Calculated properties

When Ar trapped at a vacancy of Ir in IrSi (space group Pnma) is calculated with PBEsol on rescaled r2SCAN geometries (remark: not checked against measurements; the small cell strains the interstitial, raising its energy), the log₁₀ cv for 50% Ar trapping at 100 °C (cv in vacancies per host atom) is -33.6, the log₁₀ cv for 50% Ar trapping at 400 °C (cv in vacancies per host atom) is -18.7 and the log₁₀ cv for 50% Ar trapping at 800 °C (cv in vacancies per host atom) is -11.8.